{"formula": "cubic ordered Zr0.25Ti0.75C", "sg": "Pm-3m", "xc": "WC", "atomic volume [Å³ per atom]": 10.7}
{"formula": "orthorhombic Al1 As3 In2", "sg": "Cmc21", "xc": "GGA-PBEsol", "remark": "without LO-TO splitting", "highest phonon wavenumber at q = 0 (without LO–TO splitting) [cm⁻¹]": 342}